When the reaction C5H7O2* + H* → Hacac at a full inhibitor layer of acetylacetone (enol) (bound by Hacac + OH* → C5H7O2* + H2O; 3.6 per nm²) on amorphous Al2O3 with 7.2 OH per 100 Å² of surface (A = 1.11 nm² per cell) is calculated with transition-state theory on HSE06-D3(BJ)//r2SCAN+rVV10 (remark: r2SCAN+rVV10 missed its lab check on layers' densities and losses; one patch of a glass that a learned potential made; the slab has a lower form), the Arrhenius activation energy of the forward reaction (250 °C) is 0.96 eV, the log10 of the rate constant of the forward reaction in s⁻¹ (250 °C) is 4.0 and the log10 of the reverse rate constant in s⁻¹ (250 °C) is 7.4.
We ran HSE06 ΔSCF on r2SCAN+rVV10 geometries on a C atom (bonded to 3 C; C-C 1.35 to 1.49 Å; one of 2 alike) of gaseous pentamethylcyclopentadiene (C5Me5H) (single molecule in vacuum) and found that its core-level C 1s binding energy (from the vacuum level, calibrated to one measured line) is 289.67 eV and its core-level C 1s binding-energy shift (relative to C bonded to 4 H in gaseous CH4) is -1.17 eV.
We ran r2SCAN on β-Ga2O3 (space group C2/m) doped with 3.2×10²¹ cm⁻³ Si (8.33% substitution on the Ga sublattice) (periodic array of neutral dopants, site beside 4 O, at the undoped r2SCAN lattice) (remark: not checked against measurements) and found that its mean linear lattice strain if the cell were freed is 0.244 %, its lattice strain along a if the cell were freed is 0.802 %, its lattice strain along b if the cell were freed is -0.081 %, its lattice strain normal to a and b if the cell were freed is 0.012 %, its linear lattice strain per dopant density is 0.77 Å³ and its calculated change in the band gap from the dopants' lattice strain alone is -0.058 eV.
We ran ωB97X-D3(BJ) on gaseous SnFI3 (name: fluorotriiodotin) and found that its Sn-F distance is 1.910 Å, its Sn-I distance (center to ligand) is 2.603 Å, its F-Sn-I angle is 106 degrees and its I-Sn-I angle is 113 degrees.
When one impact of a neutral 50 eV Ar atom on Cl-Si(100)(2×1) with one Si-Cl bond on each dimer atom (incident at 75° from the normal, on a line that passes 1.52 Å from Cl 1.9 Å above the top and 0.90 Å from Cl 1.9 Å above the top, slab at 0 K, depths below the host's highest atom, negative above it) is calculated with r2SCAN molecular dynamics (remark: one trajectory, not a mean), the distance from the projectile to its nearest atom (at 25.9 fs) is 2.74 Å, the distance from the projectile to its nearest atom (at 30.1 fs) is 2.71 Å, the distance from the projectile to its nearest atom (at 51.1 fs) is 2.27 Å, the distance from the projectile to its nearest atom (at 58 fs) is 1.85 Å, the distance from the projectile to its nearest atom (at 68.8 fs) is 2.61 Å and the distance from the projectile to its nearest atom (at 96.5 fs) is 3.33 Å.
We ran r2SCAN+rVV10 on the reaction SiMe2(C2H4CF3)(NMe2) → SiMe2(C2H4CF3)* + NMe2* (SiMe2(C2H4CF3)(NMe2) = (dimethylamino)dimethyl(3,3,3-trifluoropropyl)silane) on bare ruthenium(0001) (A = 1.01 nm² per cell) (remark: this method missed its lab check on barriers; crowded by its periodic images) and found that its activation barrier (from the adsorbed state) is 1.07 eV and its transition-state energy (relative to the separated reactants) is -0.57 eV.
When a surface Ru atom (bonded to 6 Al and 4 Ru, and to O and Mo of the adsorbate; level with the adsorbate-free surface's top heavy atom) beside intact adsorbed MoO2Cl2 on bare (110) face of RuAl (at a coverage of 1.00/nm²) is calculated with r2SCAN ΔSCF on r2SCAN+rVV10 geometries (remark: its lab check passed, but had no case like this; partly dissociated, with a bond stretched by over 18%; at best metastable, as a reacted form is lower), the core-level Ru 3d5/2 binding-energy shift (relative to the substrate's own line) is 0.55 eV, the initial-state part of the Ru 3d5/2 shift (relative to the substrate's own line) is 0.60 eV and the final-state (screening) part of the Ru 3d5/2 shift (relative to the substrate's own line) is -0.05 eV.
We ran PBEsol at r2SCAN's lattice on O on N's site next to a vacancy of Al in wurtzite AlN (P63mc) (charge -2, Cs symmetry) and found that its mean distance from O to 3 Al neighbours (for the defect's O) is 1.823 Å.
We ran ωB97X-D3(BJ) on gaseous AlMe2(hfac)⁻ (doublet, anion of: (hexafluoroacetylacetonato)dimethylaluminium) and found that its Al-C distance (center to ligand) is 1.978 Å, its Al-O distance (center to ligand) is 1.814 Å, its C-Al-C angle is 116 degrees, its C-Al-O angle is 110 degrees and its O-Al-O angle is 100 degrees.
We ran r2SCAN+rVV10//rev-vdW-DF2 on the reaction AlBrI(a) → AlBr(a) + I(a) on Al-terminated γ-TiAl(110) (remark: this method puts whole depositions too far uphill; the slab's lower magnetic state isn't used) and found that its reaction energy (each species adsorbed separately) is 0.19 eV.
When the gas-phase ion-pair formation e⁻ + SiMe(vinyl) → SiMe⁺ + C2H3⁻ + e⁻ is calculated with PBE0-D3(BJ)//ωB97X-D3(BJ) (remark: not checked against measurements), the thermochemical threshold energy at 0 K is 10.11 eV.
We ran r2SCAN on an O atom (bonded to 2 In, 1 Ga and 1 Zn; 3.99 Å from the defect) at an O vacancy holding one H (charge +1; as H on metal; the missing O was bonded to 3 In and 1 Zn; nearest metals Zn at 1.8 Å, In at 2.2 Å, In at 2.3 Å, In at 2.5 Å and In at 3.6 Å) in amorphous InGaZnO_x (In/Ga/Zn molar ratio 5/1/3) (remark: such values missed their lab check; a learned potential made the glass) and found that its quadrupole coupling C_Q of ¹⁷O is 1.84 MHz and its field-gradient asymmetry η is 0.82.
We ran rev-vdW-DF2 on atomic H adsorbed on Ir(111) precovered with 1.9 (MeCp) per nm² (in-plane cell area 1.61 nm²) and found that its net Bader charge on the adsorbate is -0.11 e, its work function change on adsorption is 0.01 eV and its highest harmonic wavenumber of the adsorbate is 2093 cm-1.
When one F atom replacing one O atom in amorphous In-Ga oxide (In:Ga atomic ratio 1:1) (O site with d(O–Ga) = 1.83 Å and d(O–In) = 2.11, 2.16 Å in the defect-free cell, εF at CBM, μ = ½E(F2) and ½E(O2)) is calculated with HISS (remark: a learned potential made the glass; not checked against measurements; one site in one model), the formation energy (charge +1) is -0.10 eV.
We ran ωB97M-V//ωB97X-D3(BJ) on gaseous Ir(chd)⁻ (anion of: (1,3-cyclohexadiene)iridium) and found that its ground-state spin multiplicity is 3.
When the band of the symmetric N-H stretch of NH2 bonded to Si (2 modes per cell) on a-Si2N2O with NH2, OH and NH surface densities of 1.7, 3.4 and 3.4 nm⁻² (in-plane cell area of 1.2 nm²) is calculated with rev-vdW-DF2 (remark: one small patch, and a learned potential made the glass), the mean length of the stretching bonds is 1.021 Å.